Relaxed structures from a DFT study of these cases:
- an N vacancy with added O near the interface of HfO2 on GaN(0001)
- an N vacancy near the interface of HfO2 on GaN(0001)

They can include metastable forms and reference structures, such as a clean host or a free molecule. Learned potentials proposed many of the starting structures, and made any amorphous part.

A periodic cell (Ga75H4Hf36N74O74, charge +1), relaxed in r2SCAN:
263
Lattice="11.4785 0 0 -0.4415 11.47 0 0.3635 -0.1144 23.3649" pbc="T T T"
N 6.718 0.419 0.075
N 8.947 2.603 0.069
N 5.776 3.379 0.072
N 2.563 3.977 0.11
N 10.978 4.726 0.137
N 4.89 6.38 0.113
N 1.834 7.026 0.133
N 10.251 7.873 0.092
N 0.996 10.252 0.106
N 0.57 1.59 0.17
N 7 8.636 0.2
N 4.164 9.345 0.21
N 8.01 5.637 0.263
N 9.329 10.926 0.319
N 3.668 0.977 0.363
Ga 4.368 4.569 0.715
Ga 0.556 8.429 0.696
Ga 8.816 9.077 0.714
Ga 8.483 0.846 0.775
Ga 10.73 2.913 0.804
Ga 7.546 3.788 0.772
Ga 1.258 5.264 0.794
Ga 9.835 6.108 0.817
Ga 5.84 10.079 0.836
Ga 2.798 10.594 0.759
Ga 5.393 1.627 0.863
Ga 2.244 2.2 0.89
Ga 6.63 6.859 0.937
Ga 3.552 7.604 0.883
Ga -0.338 11.387 0.978
N 8.468 0.762 2.745
N 7.575 3.814 2.748
N 4.442 4.573 2.717
N 0.513 8.392 2.705
N 8.882 9.135 2.719
N 5.38 1.54 2.798
N 2.267 2.256 2.827
N 10.677 3.002 2.78
N 1.356 5.318 2.762
N 9.777 6.101 2.776
N 6.664 6.855 2.844
N 3.576 7.619 2.816
N 5.826 9.974 2.793
N 2.729 10.666 2.756
N -0.375 11.414 2.877
Ga 6.713 0.272 3.42
Ga 3.61 0.978 3.398
Ga 8.901 2.534 3.4
Ga 5.797 3.334 3.386
Ga 2.695 4.057 3.394
Ga 11.082 4.799 3.402
Ga 8.019 5.587 3.42
Ga 4.888 6.332 3.419
Ga 1.795 7.104 3.393
Ga 10.223 7.894 3.374
Ga 7.131 8.665 3.404
Ga 4.058 9.418 3.395
Ga 0.981 10.14 3.417
Ga 9.307 10.911 3.403
Ga 0.502 1.748 3.454
N 5.805 3.308 5.346
N 6.703 0.237 5.367
N 3.603 0.988 5.354
N 0.496 1.759 5.399
N 8.899 2.525 5.37
N 2.705 4.061 5.362
N 11.089 4.814 5.375
N 8.011 5.591 5.377
N 4.911 6.351 5.373
N 1.812 7.11 5.372
N 10.214 7.884 5.355
N 7.131 8.646 5.366
N 4.048 9.403 5.36
N 0.952 10.158 5.38
N 9.323 10.924 5.363
Ga 8.462 0.736 6.008
Ga 5.373 1.509 5.962
Ga 2.275 2.263 5.973
Ga 10.656 3.038 6.026
Ga 7.574 3.802 5.989
Ga 4.476 4.568 5.982
Ga 1.374 5.322 5.992
Ga 9.777 6.102 6.002
Ga 6.68 6.869 6.001
Ga 3.588 7.628 5.981
Ga 0.488 8.384 6.002
Ga 8.889 9.149 6.016
Ga 5.811 9.92 5.994
Ga 2.723 10.675 5.986
Ga 11.09 11.436 5.989
N 11.532 -0.02 7.95
N 5.384 1.491 7.907
N 2.277 2.266 7.924
N 7.584 3.795 7.945
N 4.487 4.568 7.93
N 5.802 9.908 7.949
N 2.716 10.674 7.939
N 8.466 0.72 7.966
N 10.668 3.046 8.007
N 1.378 5.328 7.988
N 9.772 6.098 7.974
N 6.673 6.872 7.97
N 3.58 7.624 7.968
N 0.483 8.38 7.989
N 8.891 9.152 7.982
Ga 3.62 0.999 8.529
Ga 5.807 3.269 8.529
Ga 2.734 4.037 8.538
Ga 1.819 7.117 8.504
Ga 6.69 0.214 8.583
Ga 0.53 1.749 8.589
Ga 8.888 2.5 8.58
Ga 11.083 4.842 8.633
Ga 7.997 5.588 8.581
Ga 4.908 6.344 8.587
Ga 10.183 7.874 8.639
Ga 7.122 8.66 8.633
Ga 4.044 9.415 8.586
Ga 0.941 10.191 8.554
Ga 9.349 10.927 8.639
N 6.695 0.196 10.533
N 3.642 1.003 10.455
N 5.81 3.252 10.456
N 2.765 4.034 10.477
N 7.973 5.582 10.535
N 4.015 9.406 10.545
N 0.939 10.195 10.493
N 0.563 1.764 10.567
N 8.889 2.479 10.553
N 4.861 6.346 10.559
O 1.798 7.111 10.584
N 10.187 7.862 10.604
N 7.11 8.673 10.591
N 9.374 10.928 10.61
N 11.105 4.868 10.658
Ga 2.369 2.252 11.131
Ga 10.664 3.019 11.078
Ga 7.543 3.775 11.057
Ga 4.527 4.516 11.133
Ga 0.404 8.505 11.14
Ga 2.708 10.721 11.09
Ga 8.435 0.665 11.182
Ga 5.394 1.49 11.161
Ga 1.449 5.196 11.169
Ga 6.668 6.888 11.15
Ga 3.628 7.665 11.221
Ga 11.57 -0.012 11.26
Ga 9.683 6.112 11.32
Ga 5.769 9.941 11.28
Ga 8.863 9.159 11.354
O 10.588 2.803 12.927
O 7.508 3.666 12.921
O 2.073 5.299 12.92
H 8.871 9.225 12.903
O 2.496 11.026 12.866
O 5.356 1.284 12.96
O 2.497 2.393 13.015
O 4.806 4.221 12.951
O 6.397 6.893 12.983
O 0.635 8.607 12.973
O 0.326 0.078 13.124
O 8.296 0.604 13.104
O 9.228 6.232 13.087
O 3.375 7.856 13.059
O 5.612 9.915 13.131
Hf 8.808 2.464 13.918
Hf 1.52 7.039 13.918
Hf 0.689 1.934 13.992
Hf 6.464 5.1 14.098
Hf 3.917 0.829 14.171
Hf 5.136 8.04 14.195
Hf 3.373 4.341 14.366
Hf 1.228 10.204 14.351
O 4.712 6.032 14.617
O 11.433 5.973 14.673
Hf 6.881 11.084 14.658
Hf 9.426 6.185 15.031
O 6.815 8.998 14.969
O 8.924 4.106 15.065
O 1.872 0.804 15.152
O 1.485 3.425 15.176
O 3.08 10.447 15.166
O 10.457 1.843 15.365
O 2.422 5.915 15.422
O 5.556 0.396 15.548
O 7.749 1.697 15.529
O 3.968 2.54 15.456
O 1.446 8.291 15.475
O 7.429 6.333 15.583
O 6.023 4.093 15.774
O 11.32 10.161 15.801
O 8.545 10.717 15.87
O 4.287 8.375 16.111
O 9.693 7.935 16.237
Hf 0.698 4.939 16.33
Hf 10.706 0.177 16.68
Hf 6.005 2.223 16.714
Hf 7.827 8.827 16.659
Hf 9.363 3.138 16.921
O 9.997 5.254 16.857
Hf 4.189 10.387 16.86
Hf 2.982 7.12 17.016
Hf 2.515 2.208 17.059
O 6.238 10.176 17.114
Hf -0.002 8.593 17.197
O 4.647 5.853 17.308
O 2.433 4.348 17.354
Hf 6.669 5.463 17.429
O 0.736 6.596 17.499
O 0.844 1.185 17.555
O 7.53 3.454 17.593
O 11.398 3.575 17.589
O 3.551 0.514 17.709
O 6.874 7.509 17.914
O 2.063 8.907 17.862
O 9.792 1.432 18.043
O 4.426 2.827 18.105
O 10.637 10.21 18.197
O 6.122 0.92 18.35
O 8.202 9.572 18.659
Hf 3.823 4.725 18.809
O 8.425 5.82 18.8
O 4.435 9.83 18.843
Hf 10.398 5.641 18.86
O 3.071 6.72 19.072
O 10.471 7.669 19.11
Hf 11.525 2.26 19.194
Hf 6.387 10.57 19.155
O 2.126 2.725 19.314
O 5.863 4.853 19.255
Hf 4.323 1.142 19.634
O 10.065 3.729 19.614
Hf 7.901 7.592 19.722
Hf 2.857 8.934 19.718
Hf 9.647 10.481 19.953
O 11.403 0.569 20.319
O 8.361 0.168 20.425
O 6.441 8.929 20.443
O 2.359 10.733 20.354
O 5.712 0.053 20.74
O 5.541 2.504 20.695
O 1.356 5.126 20.724
O 1.357 7.905 20.845
O 3.895 4.699 20.96
O 9.043 8.743 20.993
O 10.057 5.908 21.056
O 4.002 7.924 21.121
Hf 6.148 4.409 21.17
O 6.888 6.461 21.176
O 11.17 9.868 21.243
O 2.953 1.498 21.329
O 11.66 2.864 21.281
O 7.928 3.421 21.26
Hf 10.848 7.837 21.298
Hf 2.128 3.352 21.44
Hf 2.636 6.441 21.422
Hf 7.092 1.335 21.491
Hf 1.445 -0.052 21.617
Hf 9.979 3.931 21.657
Hf 5.777 8.03 22.063
H 8.27 5.762 22.637
H 3.985 0.967 22.709
H 9.796 10.815 22.673

A periodic cell (Ga75H4Hf36N74O74, charge -1), relaxed in r2SCAN:
263
Lattice="11.4785 0 0 -0.4415 11.47 0 0.3635 -0.1144 23.3649" pbc="T T T"
N 6.729 0.406 0.073
N 8.963 2.59 0.075
N 5.791 3.351 0.074
N 2.577 3.959 0.098
N 10.993 4.715 0.142
N 4.911 6.357 0.1
N 1.846 7.011 0.12
N 10.26 7.86 0.094
N 1.005 10.239 0.103
N 0.576 1.572 0.179
N 7.012 8.62 0.198
N 4.177 9.333 0.203
N 8.028 5.62 0.261
N 9.34 10.911 0.323
N 3.679 0.961 0.36
Ga 4.383 4.546 0.706
Ga 0.568 8.415 0.693
Ga 8.828 9.063 0.72
Ga 8.495 0.832 0.774
Ga 10.746 2.901 0.812
Ga 7.557 3.771 0.772
Ga 1.277 5.249 0.789
Ga 9.853 6.096 0.825
Ga 5.853 10.063 0.83
Ga 2.807 10.579 0.756
Ga 5.403 1.606 0.869
Ga 2.255 2.187 0.886
Ga 6.644 6.843 0.929
Ga 3.57 7.587 0.867
Ga -0.325 11.37 0.985
N 8.485 0.748 2.744
N 7.589 3.799 2.746
N 4.455 4.553 2.706
N 0.529 8.376 2.697
N 8.901 9.118 2.721
N 2.738 10.653 2.749
N 5.391 1.523 2.8
N 2.28 2.243 2.825
N 10.694 2.99 2.787
N 1.373 5.303 2.751
N 9.797 6.086 2.78
N 6.685 6.838 2.833
N 3.595 7.603 2.798
N 5.845 9.962 2.784
N -0.359 11.398 2.882
Ga 6.728 0.259 3.421
Ga 3.618 0.963 3.406
Ga 8.918 2.521 3.406
Ga 5.809 3.319 3.39
Ga 2.707 4.045 3.404
Ga 11.106 4.788 3.419
Ga 8.039 5.572 3.424
Ga 4.906 6.313 3.408
Ga 1.813 7.089 3.392
Ga 10.245 7.879 3.389
Ga 7.147 8.648 3.402
Ga 4.072 9.406 3.385
Ga 0.995 10.117 3.428
Ga 9.324 10.897 3.41
Ga 0.519 1.731 3.466
N 5.818 3.294 5.344
N 4.936 6.326 5.347
N 1.836 7.096 5.349
N 4.064 9.402 5.335
N 6.72 0.229 5.361
N 3.611 0.976 5.358
N 0.514 1.738 5.407
N 8.917 2.513 5.37
N 2.714 4.053 5.364
N 11.119 4.804 5.384
N 8.036 5.574 5.374
N 10.244 7.867 5.362
N 7.152 8.631 5.356
N 0.965 10.13 5.382
N 9.342 10.909 5.364
Ga 8.48 0.722 6.011
Ga 5.383 1.496 5.968
Ga 2.289 2.26 5.995
Ga 10.678 3.027 6.037
Ga 7.587 3.788 5.996
Ga 4.484 4.555 5.989
Ga 1.402 5.335 6.043
Ga 9.802 6.087 6.022
Ga 6.697 6.85 5.995
Ga 3.613 7.615 5.963
Ga 8.913 9.13 6.022
Ga 5.825 9.907 5.983
Ga 2.73 10.656 5.995
Ga 11.113 11.41 6.009
Ga 0.528 8.348 6.052
N 5.387 1.478 7.907
N 2.288 2.263 7.943
N 7.587 3.78 7.948
N 4.487 4.549 7.931
N 3.659 7.627 7.881
N 5.827 9.908 7.926
N 2.711 10.658 7.942
N 8.482 0.707 7.962
N 10.684 3.028 8.005
N 1.411 5.354 8.013
N 9.796 6.08 7.985
N 6.705 6.852 7.951
N 0.531 8.334 8.013
N 8.913 9.136 7.977
N 11.112 11.42 7.965
Ga 3.62 0.977 8.539
Ga 5.802 3.26 8.54
Ga 6.701 0.205 8.576
Ga 0.54 1.724 8.598
Ga 8.9 2.489 8.578
Ga 2.724 4.052 8.582
Ga 8.02 5.577 8.588
Ga 4.928 6.336 8.569
Ga 7.136 8.645 8.611
Ga 4.064 9.4 8.562
Ga 0.946 10.13 8.602
Ga 9.363 10.907 8.646
Ga 11.126 4.833 8.655
Ga 10.223 7.861 8.661
Ga 1.96 7.141 8.767
N 6.686 0.183 10.518
N 3.631 0.965 10.462
N 8.86 2.449 10.547
N 5.785 3.237 10.466
N 2.737 4.024 10.53
N 7.966 5.568 10.535
N 4.878 6.323 10.531
N 4.019 9.404 10.511
N 0.907 10.126 10.55
N 0.556 1.724 10.571
N 11.055 4.771 10.647
N 10.098 7.871 10.61
N 7.076 8.665 10.558
N 9.365 10.917 10.614
Ga 7.526 3.767 11.044
Ga 3.406 7.593 10.963
Ga 2.366 2.218 11.136
Ga 10.635 2.961 11.068
Ga 6.639 6.881 11.122
Ga 2.694 10.665 11.1
Ga 8.419 0.647 11.167
Ga 5.384 1.468 11.155
Ga 4.511 4.526 11.159
Ga 5.734 9.918 11.237
Ga 11.566 -0.04 11.292
Ga 1.372 5.091 11.344
Ga 9.698 6.088 11.315
Ga 0.271 8.49 11.332
Ga 8.802 9.15 11.338
O 1.014 6.841 11.795
O 10.604 2.805 12.935
O 7.522 3.674 12.908
H 8.777 9.245 12.889
O 2.502 10.987 12.879
O 5.378 1.276 12.961
O 2.512 2.281 13.018
O 4.86 4.256 12.982
O 6.401 6.932 12.967
O 3.362 7.829 12.951
O 8.306 0.62 13.087
O 2.147 5.07 13.092
O 9.192 6.209 13.085
O 5.621 9.947 13.095
O 0.317 0.118 13.155
O 0.485 8.777 13.172
Hf 1.524 7.029 13.798
Hf 8.815 2.477 13.905
Hf 0.719 1.951 14.003
Hf 3.911 0.822 14.144
Hf 6.518 5.152 14.068
Hf 5.076 8.07 14.112
Hf 1.222 10.213 14.404
Hf 3.473 4.395 14.46
O 4.752 6.097 14.63
Hf 6.869 11.086 14.601
O 11.442 5.952 14.675
O 8.897 4.129 15.049
Hf 9.455 6.201 15.018
O 6.774 9.015 14.952
O 1.883 0.818 15.189
O 3.113 10.46 15.173
O 1.523 3.385 15.261
O 10.441 1.874 15.388
O 2.421 5.952 15.437
O 5.582 0.392 15.534
O 7.742 1.72 15.509
O 4.012 2.504 15.482
O 1.446 8.28 15.498
O 7.454 6.367 15.597
O 5.995 4.126 15.733
O 11.304 10.19 15.841
O 8.525 10.722 15.851
O 4.29 8.409 16.098
O 9.689 7.955 16.227
Hf 0.714 4.958 16.321
Hf 7.798 8.822 16.623
Hf 10.666 0.192 16.684
Hf 5.989 2.238 16.669
O 9.978 5.255 16.845
Hf 9.355 3.162 16.901
Hf 4.215 10.42 16.854
Hf 2.503 2.21 17.035
Hf 2.967 7.191 16.971
O 6.249 10.164 17.136
Hf -0.012 8.604 17.177
O 4.646 5.875 17.29
O 2.44 4.348 17.366
Hf 6.669 5.481 17.402
O 0.684 6.59 17.539
O 0.815 1.214 17.55
O 7.512 3.472 17.558
O 11.386 3.636 17.636
O 3.538 0.515 17.712
O 6.88 7.514 17.918
O 2.027 8.923 17.879
O 9.776 1.459 18.053
O 4.433 2.847 18.106
O 10.631 10.221 18.212
O 6.094 0.91 18.315
O 8.206 9.576 18.657
Hf 3.827 4.769 18.783
Hf 10.414 5.621 18.849
O 8.431 5.806 18.796
O 4.434 9.822 18.841
O 3.074 6.752 19.054
O 10.384 7.658 19.133
Hf 11.52 2.265 19.193
O 5.871 4.879 19.241
Hf 6.385 10.571 19.156
O 2.141 2.685 19.318
Hf 4.32 1.184 19.598
O 10.059 3.724 19.643
Hf 7.949 7.599 19.689
Hf 2.858 8.938 19.71
Hf 9.642 10.487 19.957
O 11.389 0.581 20.334
O 8.353 0.184 20.422
O 6.454 8.932 20.437
O 2.34 10.723 20.358
O 5.706 0.079 20.726
O 5.552 2.528 20.676
O 1.376 5.115 20.676
O 1.342 7.897 20.836
O 3.909 4.717 20.948
O 9.035 8.764 21.02
Hf 6.158 4.432 21.144
O 10.08 5.899 21.074
O 4.007 7.92 21.124
O 6.92 6.468 21.164
O 11.172 9.871 21.243
O 2.966 1.491 21.341
O 11.685 2.871 21.291
O 7.931 3.429 21.27
Hf 10.835 7.841 21.297
Hf 2.152 3.347 21.413
Hf 2.63 6.445 21.4
Hf 7.083 1.349 21.491
Hf 1.442 -0.048 21.617
Hf 9.99 3.929 21.669
Hf 5.799 8.019 22.041
H 8.291 5.746 22.635
H 3.997 0.952 22.706
H 9.812 10.792 22.677

A periodic cell (Ga75H4Hf36N74O74, charge +1), relaxed in HSE06:
263
Lattice="11.4785 0 0 -0.4415 11.47 0 0.3635 -0.1144 23.3649" pbc="T T T"
N 6.718 0.421 0.09
N 8.947 2.601 0.091
N 5.773 3.382 0.087
N 2.563 3.977 0.125
N 4.885 6.388 0.134
N 10.249 7.87 0.104
N 0.992 10.252 0.123
N 0.569 1.59 0.194
N 10.974 4.721 0.159
N 1.833 7.024 0.16
N 6.997 8.635 0.215
N 4.162 9.344 0.229
N 8.006 5.636 0.278
N 9.328 10.925 0.338
N 3.663 0.979 0.372
Ga 4.368 4.571 0.728
Ga 0.551 8.428 0.709
Ga 8.817 9.076 0.728
Ga 8.483 0.844 0.792
Ga 10.73 2.909 0.826
Ga 7.544 3.787 0.784
Ga 1.256 5.26 0.81
Ga 9.831 6.107 0.83
Ga 2.794 10.596 0.772
Ga 5.389 1.627 0.873
Ga 2.244 2.2 0.906
Ga 3.55 7.608 0.906
Ga 5.838 10.078 0.85
Ga 6.629 6.859 0.952
Ga -0.338 11.387 0.994
N 4.441 4.573 2.729
N 0.51 8.391 2.719
N 8.88 9.133 2.732
N 8.466 0.761 2.759
N 5.377 1.54 2.807
N 2.266 2.256 2.842
N 10.675 3.001 2.797
N 7.572 3.813 2.759
N 1.353 5.316 2.776
N 9.774 6.1 2.788
N 3.574 7.619 2.834
N 5.824 9.974 2.805
N 2.727 10.666 2.768
N 6.662 6.854 2.857
N -0.377 11.414 2.892
Ga 6.71 0.273 3.429
Ga 3.609 0.978 3.407
Ga 8.898 2.534 3.41
Ga 5.795 3.333 3.394
Ga 2.694 4.057 3.405
Ga 11.079 4.798 3.413
Ga 8.017 5.586 3.429
Ga 4.887 6.332 3.43
Ga 1.792 7.103 3.403
Ga 10.22 7.893 3.383
Ga 7.128 8.664 3.413
Ga 4.056 9.419 3.405
Ga 0.979 10.139 3.426
Ga 9.306 10.91 3.412
Ga 0.501 1.746 3.465
N 6.701 0.237 5.375
N 3.602 0.987 5.362
N 0.495 1.759 5.409
N 8.897 2.524 5.378
N 5.803 3.307 5.353
N 2.704 4.061 5.371
N 11.088 4.814 5.384
N 8.01 5.59 5.385
N 4.91 6.35 5.382
N 1.81 7.109 5.381
N 10.213 7.883 5.362
N 7.129 8.645 5.374
N 4.046 9.403 5.369
N 0.951 10.157 5.387
N 9.322 10.923 5.371
Ga 8.46 0.736 6.012
Ga 5.372 1.509 5.968
Ga 2.274 2.263 5.978
Ga 10.654 3.037 6.03
Ga 7.572 3.801 5.994
Ga 4.475 4.567 5.988
Ga 1.372 5.321 5.996
Ga 9.775 6.101 6.007
Ga 6.679 6.868 6.005
Ga 3.587 7.628 5.985
Ga 0.486 8.384 6.006
Ga 8.887 9.149 6.02
Ga 5.809 9.92 5.998
Ga 2.722 10.674 5.992
Ga 11.089 11.435 5.993
N 5.382 1.491 7.912
N 2.276 2.265 7.927
N 4.486 4.566 7.936
N 2.715 10.673 7.944
N 11.532 -0.021 7.952
N 8.464 0.72 7.969
N 10.666 3.045 8.01
N 7.581 3.795 7.95
N 1.376 5.328 7.991
N 9.771 6.098 7.977
N 6.672 6.87 7.973
N 3.579 7.623 7.971
N 0.483 8.38 7.991
N 8.889 9.151 7.984
N 5.8 9.907 7.953
Ga 3.618 0.998 8.531
Ga 5.806 3.268 8.533
Ga 2.732 4.036 8.537
Ga 1.819 7.117 8.5
Ga 6.688 0.213 8.583
Ga 0.528 1.748 8.587
Ga 8.885 2.5 8.58
Ga 11.082 4.841 8.631
Ga 7.996 5.588 8.582
Ga 4.908 6.344 8.587
Ga 10.183 7.874 8.636
Ga 7.121 8.658 8.631
Ga 4.043 9.414 8.588
Ga 0.941 10.191 8.554
Ga 9.348 10.926 8.636
N 6.694 0.194 10.532
N 3.639 1.003 10.457
N 5.809 3.25 10.46
N 2.762 4.034 10.476
N 7.973 5.581 10.536
N 4.013 9.406 10.546
N 0.939 10.195 10.492
N 0.562 1.764 10.562
N 8.886 2.479 10.553
N 4.859 6.345 10.558
O 1.798 7.111 10.579
N 10.191 7.863 10.598
N 7.108 8.668 10.587
N 9.374 10.929 10.604
N 11.104 4.865 10.653
Ga 2.366 2.253 11.127
Ga 10.662 3.017 11.071
Ga 7.542 3.776 11.057
Ga 4.524 4.514 11.127
Ga 6.666 6.886 11.149
Ga 0.406 8.505 11.136
Ga 2.707 10.722 11.091
Ga 8.435 0.664 11.173
Ga 5.392 1.486 11.162
Ga 1.446 5.198 11.161
Ga 3.627 7.664 11.218
Ga 11.57 -0.011 11.253
Ga 9.686 6.114 11.313
Ga 8.864 9.159 11.338
Ga 5.77 9.938 11.274
O 10.587 2.787 12.917
O 7.508 3.674 12.924
O 4.785 4.218 12.948
O 2.054 5.303 12.915
H 8.871 9.228 12.892
O 2.496 11.024 12.867
O 5.351 1.27 12.96
O 2.484 2.399 13.012
O 6.392 6.882 12.982
O 0.647 8.604 12.965
O 0.329 0.078 13.116
O 8.297 0.603 13.094
O 9.257 6.243 13.081
O 3.38 7.847 13.056
O 5.626 9.903 13.127
Hf 8.807 2.462 13.909
Hf 1.52 7.041 13.923
Hf 0.684 1.931 13.989
Hf 6.434 5.089 14.097
Hf 3.913 0.824 14.176
Hf 5.139 8.035 14.196
Hf 1.223 10.209 14.347
Hf 3.348 4.333 14.355
O 4.7 6.028 14.614
Hf 6.876 11.084 14.639
O 11.435 5.982 14.688
Hf 9.424 6.185 15.023
O 6.808 9.002 14.984
O 1.868 0.803 15.143
O 8.97 4.093 15.056
O 1.473 3.425 15.176
O 3.073 10.457 15.171
O 10.454 1.835 15.36
O 2.418 5.91 15.42
O 7.736 1.696 15.506
O 3.956 2.533 15.452
O 1.437 8.3 15.47
O 5.557 0.385 15.552
O 7.427 6.289 15.563
O 6.01 4.081 15.777
O 11.317 10.165 15.801
O 8.533 10.73 15.874
O 4.275 8.374 16.105
O 9.683 7.938 16.233
Hf 0.696 4.943 16.335
Hf 10.711 0.179 16.685
Hf 6.014 2.217 16.714
Hf 7.832 8.859 16.671
Hf 9.374 3.142 16.907
O 9.988 5.266 16.861
Hf 4.182 10.378 16.866
Hf 2.979 7.111 17.021
Hf 2.526 2.208 17.063
O 6.224 10.162 17.14
Hf -0.002 8.585 17.185
O 4.647 5.853 17.321
O 2.436 4.342 17.351
Hf 6.668 5.456 17.422
O 0.755 6.601 17.482
O 0.841 1.206 17.552
O 7.537 3.449 17.575
O 11.378 3.603 17.615
O 3.548 0.513 17.717
O 6.899 7.495 17.895
O 2.067 8.893 17.866
O 9.799 1.443 18.035
O 4.423 2.817 18.109
O 10.621 10.2 18.189
O 6.118 0.914 18.356
O 8.19 9.566 18.675
Hf 3.823 4.719 18.813
O 8.41 5.806 18.824
Hf 10.372 5.625 18.871
O 4.417 9.841 18.856
O 3.066 6.707 19.08
O 10.494 7.647 19.112
Hf 11.524 2.261 19.202
O 5.862 4.837 19.25
Hf 6.375 10.562 19.172
O 2.119 2.748 19.328
Hf 4.338 1.134 19.633
O 10.069 3.722 19.645
Hf 7.876 7.585 19.727
Hf 2.851 8.913 19.728
Hf 9.645 10.47 19.956
O 11.407 0.555 20.308
O 8.362 0.156 20.435
O 6.426 8.911 20.448
O 2.342 10.698 20.376
O 5.72 0.052 20.746
O 5.552 2.492 20.702
O 1.362 5.116 20.791
O 1.362 7.89 20.87
O 3.905 4.691 20.963
O 9.043 8.719 20.979
O 10.064 5.897 21.067
O 4 7.917 21.137
Hf 6.155 4.395 21.162
O 6.873 6.453 21.19
O 2.951 1.477 21.325
O 11.665 2.843 21.295
O 7.932 3.404 21.281
Hf 10.847 7.824 21.3
O 11.151 9.862 21.257
Hf 2.131 3.338 21.45
Hf 7.101 1.331 21.502
Hf 2.644 6.432 21.455
Hf 1.44 -0.065 21.62
Hf 9.993 3.922 21.68
Hf 5.77 8.022 22.083
H 3.971 0.97 22.721
H 8.265 5.76 22.654
H 9.801 10.809 22.694
